Computed values

## adatom–rest-atom Si(111)(2×2) dosed from the pristine state to 3.9 adsorbed HBr per nm², 1.53 nm² supercell
r²SCAN+rVV10 results
remark: a rebuilt layer, which a real surface needn't reach; this method missed its lab check on level shifts
HOMO level of the slab's upper half relative to vacuum: -5.46 eV
conduction band edge of the slab's upper half on the absolute (vacuum) scale: -4.22 eV

## Ge(100)(2×1)-H (one H atop each dimer atom) with 0.8 Br per nm² substituted for H, 1.28 nm² supercell
r²SCAN+rVV10 results
remark: this method missed its lab check on level shifts
HOMO level of the slab's upper half relative to vacuum: -5.21 eV
conduction band edge of the slab's upper half on the absolute (vacuum) scale: -3.83 eV

## GaN(10-10), with one F on each top Ga and one H on each top N, after replacing 4.1 N per nm² by 3 F each, 0.99 nm² cell
HSE06//r²SCAN+rVV10 results
HOMO level of the slab's upper half relative to vacuum: -10.01 eV
conduction band edge of the slab's upper half on the absolute (vacuum) scale: -6.11 eV

## HCl/α-MoO3(010) adsorption system (10.8 molecules nm⁻², initially clean surface), 1.29 nm² supercell
HSE06//r²SCAN+rVV10 results
remark: a rebuilt layer, which a real surface needn't reach; the slab may be too thin
HOMO level of the slab's upper half relative to vacuum: -8.45 eV
conduction band edge of the slab's upper half on the absolute (vacuum) scale: -6.29 eV

## rearranged configuration of clean monoclinic ZrO2(001) after Cl-for-O substitution (5.6 O nm⁻², 2 Cl per O), 1.07 nm² supercell
r²SCAN+rVV10 results
remark: a rebuilt layer, which a real surface needn't reach
HOMO level of the slab's upper half relative to vacuum: -8.05 eV
conduction band edge of the slab's upper half on the absolute (vacuum) scale: -4.48 eV

## initially bare diamond(100), with symmetric dimers (2×1), after adsorbing 1.0 HF per nm², 1.01 nm² supercell
HSE06//r²SCAN+rVV10 results
remark: r2SCAN+rVV10 missed its lab check on level shifts; r2SCAN+rVV10's magnetism here may be an artefact
HOMO level of the slab's upper half relative to vacuum: -6.35 eV
conduction band edge of the slab's upper half on the absolute (vacuum) scale: -3.75 eV

## OH/H-terminated AlN(10-10) (OH on every top Al, H on every top N) with 8.6 HCl nm⁻² adsorbed, 0.93 nm² supercell
r²SCAN+rVV10 results
remark: a rebuilt layer, which a real surface needn't reach; the starting surface has a lower form
HOMO level of the slab's upper half relative to vacuum: -6.51 eV
conduction band edge of the slab's upper half on the absolute (vacuum) scale: -2.61 eV

## initially bare rutile SnO2(110), after adsorbing 7.0 HBr per nm², 1.29 nm² cell
HSE06//r²SCAN+rVV10 results
remark: a rebuilt layer, which a real surface needn't reach; sensitive to the slab's thickness
HOMO level of the slab's upper half relative to vacuum: -8.06 eV
conduction band edge of the slab's upper half on the absolute (vacuum) scale: -6.56 eV

## originally bare rutile-type GeO2(110) slab with 1.9 O nm⁻² removed and 2 Br added in place of each, 1.07 nm² supercell
r²SCAN+rVV10 results
remark: sensitive to the slab's thickness
HOMO level of the slab's upper half relative to vacuum: -7.33 eV
conduction band edge of the slab's upper half on the absolute (vacuum) scale: -5.13 eV